First-principles data

Task: estimate the HSE06 with 15% exact exchange result for Cd2CoFeO6 (P2_1/c, monoclinic) (share: 15).
Answer: band gap calculated using HSE06 with 15% Hartree–Fock exchange 0.36 eV

Q: What does HSE06 with 15% exact exchange give for CuCr2O4 (I41/amd) (share: 15)?
A: The band gap calculated using HSE06 with 15% Hartree–Fock exchange is 0.94 eV.